ScAlN2 [Pna21], -1.5% biaxial strain in the (100) plane / DFT-HSE06 / calculated band gap: 3.55 eV
monoclinic ordered W0.5Mo0.5Si2 [P2] / PBE0 (remark: doubtful: the step to a band edge, which was taken from another method's bands, may not hold here) / calculated band gap: 1.04 eV
monoclinic TiSi2O6 [C2], -0.8% isotropic strain within the (001) plane / DFT-PBEsol / calculated band gap: 4.33 eV
rock salt AgCl [Fm-3m] / HSEsol / calculated band gap: 2.26 eV [measured: band gap 3.2 eV (298 K)]